Y4Bi3 [I-43d, #220], Sn_{Bi} defect, 1 in 12
functional: r2SCAN+rVV10+SOC
electronic DOS in a window of about ±0.4 eV centered on the Fermi energy: 0.925 states/eV per atom

Hf2Ir2Co2InAl [P-4m2, #115], Ni_{Co} defect, 1 in 8
functional: DFT-PBEsol
electronic DOS in a window of about ±0.4 eV centered on the Fermi energy: 0.502 states/eV per atom
spin polarisation in the vicinity of the Fermi level: 17.12 %
cell spin magnetic moment: 6.016 Bohr magnetons
maximum atom-resolved spin moment: 0.993 Bohr magnetons

Ta3Nb4N7 [Amm2], C substituting for N (site 1 of 7), 7.14% C
functional: DFT-PBEsol
electronic DOS in a window of about ±0.4 eV centered on the Fermi energy: 0.221 states/eV per atom

HfTiSe2Te2 [P-3m1, #164], Se_{Te}⁰ defect, 54-atom cell
functional: MS1
electronic DOS in a window of about ±0.4 eV centered on the Fermi energy: 0.403 states/eV per atom

Sr8Cu7Pd [P-6m2, #187], far pair
functional: HSEsol
electronic DOS in a window of about ±0.4 eV centered on the Fermi energy: 0.489 states/eV per atom

Hf4SSe6Te [P3m1, #156]
functional: MS-PBEl
electronic DOS in a window of about ±0.4 eV centered on the Fermi energy: 0.195 states/eV per atom

Ta2W2S5Se3 [P3m1, #156]
functional: r2SCAN+D3(BJ)
electronic DOS in a window of about ±0.4 eV centered on the Fermi energy: 0.329 states/eV per atom

Nb2W2S5Se3 [Pm, #6], As_{S} defect (site 2 of 5), 1 in 10
functional: rVV10
electronic DOS in a window of about ±0.4 eV centered on the Fermi energy: 0.576 states/eV per atom

Mn2Pd4SnSb [R-3m, #166], Bi_{Sb} defect, 1 in 4
functional: r2SCAN+rVV10
electronic DOS in a window of about ±0.4 eV centered on the Fermi energy: 0.382 states/eV per atom
spin polarisation in the vicinity of the Fermi level: -7.88 %
cell spin magnetic moment: 35.66 Bohr magnetons
maximum atom-resolved spin moment: 4.328 Bohr magnetons

HfTaSSe3 [P3m1, #156], I_{S} defect, 1 in 4
functional: rVV10
remark: doubtful: the average over energy may be far from the value at the Fermi level itself, and can even change the other way
electronic DOS in a window of about ±0.4 eV centered on the Fermi energy: 0.336 states/eV per atom

Au2CuZrTe4 [Fmm2, #42]
functional: HSEsol
remark: doubtful: it relaxed to a cell whose proportions differ from the given one's by over 8%
electronic DOS in a window of about ±0.4 eV centered on the Fermi energy: 0.412 states/eV per atom

HfNb4C3 [P63/mmc], N substituting for C (site 2 of 2), 16.7% N
functional: DFT (LDA)
electronic DOS in a window of about ±0.4 eV centered on the Fermi energy: 0.585 states/eV per atom

Pd8Te7Cl [Pmm2, #25], middle pair
functional: DFT-PBEsol
electronic DOS in a window of about ±0.4 eV centered on the Fermi energy: 0.541 states/eV per atom

La2Ir4CuSi3 [P-4m2, #115], O_{i}⁰ defect, 30-atom cell
functional: DFT-PBEsol
electronic DOS in a window of about ±0.4 eV centered on the Fermi energy: 0.456 states/eV per atom

TaMo7Ga4C4 [Aem2, #39], far pair
functional: HSE12s
electronic DOS in a window of about ±0.4 eV centered on the Fermi energy: 0.457 states/eV per atom

Hf4Ni3Au [Pm, #6]
functional: OFR2
electronic DOS in a window of about ±0.4 eV centered on the Fermi energy: 0.696 states/eV per atom

Cu3Au-type Ni3In, Au_{Ni} defect, 1 in 24
functional: DFT-r2SCAN
electronic DOS in a window of about ±0.4 eV centered on the Fermi energy: 0.749 states/eV per atom
spin polarisation in the vicinity of the Fermi level: -48.72 %
cell spin magnetic moment: 6.241 Bohr magnetons
maximum atom-resolved spin moment: 0.412 Bohr magnetons

La4InTe3 [I4/mmm, #139], Ga_{In} defect, 1 in 4
functional: DFT-PBEsol
electronic DOS in a window of about ±0.4 eV centered on the Fermi energy: 0.518 states/eV per atom

SrCa2Cu2 [Cc, #9], Cu_{Ca}⁰ defect (3-fold site), 30-atom cell
functional: DFT-HSE06
electronic DOS in a window of about ±0.4 eV centered on the Fermi energy: 0.524 states/eV per atom

HfPt2NiSi4 [Pm, #6], Ag_{Pt} defect (9-fold site), 1 in 8
functional: DFT-r2SCAN
electronic DOS in a window of about ±0.4 eV centered on the Fermi energy: 0.342 states/eV per atom

ZrTi2VS8 [P-1, #2], Vac_{S}⁰ defect (site 3 of 4), 36-atom cell
functional: DFT-r2SCAN
electronic DOS in a window of about ±0.4 eV centered on the Fermi energy: 0.257 states/eV per atom
spin polarisation in the vicinity of the Fermi level: 80.08 %
cell spin magnetic moment: 5 Bohr magnetons
maximum atom-resolved spin moment: 1.650 Bohr magnetons

Co4ZnSi3 [R3, #146], V_{Si}⁰ defect, 32-atom cell
functional: DFT-HSE06
electronic DOS in a window of about ±0.4 eV centered on the Fermi energy: 0.130 states/eV per atom
spin polarisation in the vicinity of the Fermi level: 11.00 %
maximum atom-resolved spin moment: 1.572 Bohr magnetons

HfRhAl [Pnma, #62], In_{Al} defect, 1 in 8
functional: DFT-HSE06
electronic DOS in a window of about ±0.4 eV centered on the Fermi energy: 0.346 states/eV per atom

Hf3Si2 [P4/mbm, #127], As_{Si} defect, 1 in 12
functional: DFT-PBEsol
electronic DOS in a window of about ±0.4 eV centered on the Fermi energy: 0.642 states/eV per atom

La3PbC [R-3m, #166], In_{Pb} defect, 1 in 7
functional: DFT-r2SCAN
electronic DOS in a window of about ±0.4 eV centered on the Fermi energy: 0.497 states/eV per atom

HfTaSe2Te2 [P2/m, #10], Lu_{Hf} defect, 1 in 4
functional: HSE06+D3(BJ)
electronic DOS in a window of about ±0.4 eV centered on the Fermi energy: 0.314 states/eV per atom

Pd5Sn [Cmmm]
functional: MS-PBEl
electronic DOS in a window of about ±0.4 eV centered on the Fermi energy: 0.765 states/eV per atom

Nb2Te3 [P21/m, #11], V_{Nb}⁰ defect (8-fold site), 30-atom cell
functional: DFT-PBEsol
remark: doubtful: it relaxed to a cell whose proportions differ from the given one's by over 8%
electronic DOS in a window of about ±0.4 eV centered on the Fermi energy: 0.537 states/eV per atom

Y4GaAsS2 [P2/m], O substituting for S (site 2 of 2), 1 in 8
functional: DFT-PBEsol
electronic DOS in a window of about ±0.4 eV centered on the Fermi energy: 0.373 states/eV per atom

TaNbMo5P7 [P3m1, #156]
functional: DFT-HSE06
electronic DOS in a window of about ±0.4 eV centered on the Fermi energy: 0.354 states/eV per atom

La7Bi3N2 [I4/mmm, #139], V_{Bi}⁰ defect (12-fold site), 24-atom cell
functional: DFT-HSE06
electronic DOS in a window of about ±0.4 eV centered on the Fermi energy: 0.700 states/eV per atom

Cu3PS4 [P-43m], neutral S interstitial, 32-atom cell
functional: DFT-r2SCAN
electronic DOS in a window of about ±0.4 eV centered on the Fermi energy: 0.371 states/eV per atom